Compound  Space group  System  Functional  Remark  Result
Al4N2PAs  P3m1  -  HSE06  -  density of states within about 0.4 eV of the Fermi level 0.024 states/eV per atom
trigonal BaTlAs  P3m1  -  PBEsol  -  bulk modulus 35 GPa
γ-TeO2  -  P-for-O substitution (PO) (next to 1 Te), 1 out of 16  PBEsol+D3(BJ)  -  net spin moment of the cell 1 μB; largest spin moment on one atom 0.354 μB
monoclinic Hf2Ti2S5Se3  Pm  neutral S-site vacancy (VS) (site 2 of 5), calculated in a cell of 24 atoms  rVV10  -  density of states within about 0.4 eV of the Fermi level 0.486 states/eV per atom
orthorhombic ScIr2Ga7  Fmmm  -  vdW-DF2  -  density of states within about 0.4 eV of the Fermi level 0.426 states/eV per atom
monoclinic Ti3VB4  Cm  -  r2SCAN  -  volume 10.2 Å³ per atom
DyZnAl  P-62m  -  mBEEF  -  density of states within about 0.4 eV of the Fermi level 1.185 states/eV per atom; spin polarisation near the Fermi level -64.29 %; largest spin moment on one atom 4.437 μB
tetragonal Pt4Ni3Ga  I4/mmm  (100) surface plane, d_slab = 3.8 Å  HSE06  doubtful: the cells may be in different spin or electronic states, so their differences needn't come from the stated change  magnetic moment 0.51 μB per atom
Cu2Cr3TaS8  P2/m  -  r2SCAN  not the ground state  lattice constant a 5.792 Å; lattice constant b 6.918 Å; lattice constant c 5.962 Å
CoNiSi2  P21  (100) surface, 4.4 Å film  r2SCAN  -  mean distance to the nearest neighbour 2.264 Å; distance between the film's outermost nuclei 2.795 Å; shortest distance between two atoms 2.244 Å
monoclinic Zr4S5SeTe2  Pm  2D slab, 1-layer  LDA  doubtful  work function 5.35 eV
orthorhombic Ca3MgS3O  Amm2  -  PBEsol  -  transverse speed of sound in a polycrystal 3.689 km/s; elastic Debye temperature 446.3 K